Simulation summary

crystal & symmetry & theory & result \\
\hline
C14H10F6N2 & P-1 & r²SCAN+rVV10 & average net Bader charge per C atom 0.42 e; average net Bader charge per H atom 0.05 e; average net Bader charge per N atom -1.22 e; average net Bader charge per F atom -0.67 e \\
YScP2 & P4/mmm & r2SCAN & average net Bader charge per Y atom 1.82 e; average net Bader charge per Sc atom 1.74 e; average net Bader charge per P atom -1.78 e \\
Mg7Ga3 & C2/m & r2SCAN & average net Bader charge per Mg atom 1.32 e; average net Bader charge per Ga atom -3.08 e \\
RbLiBeI4 & P21/m & r²SCAN+rVV10 & average net Bader charge per Rb atom 0.85 e; average net Bader charge per Li atom 0.90 e; average net Bader charge per Be atom 1.62 e; average net Bader charge per I atom -0.84 e \\